Within HSE, vacant O site near the boundary between non-crystalline HfO₂ and non-crystalline In₂O₃ (interface 2, depth 1.6 Å into a-In₂O₃, 4 indium neighbors) (remark: one site in one model; one charge is only metastable; a nearby site is lower; a lower state of another sort isn't counted; not converged with the cell's size; a lower structure may be missing; this method missed its lab check) is found to have a defect level (+2/0) above EV of a-In₂O₃ of 3.09 eV, an E_CBM(a-In₂O₃) − ε(+2/0) of -1.05 eV, a defect level (+2/0) above EV of a-HfO₂ of 3.11 eV and an E_CBM(a-HfO₂) − ε(+2/0) of 2.44 eV.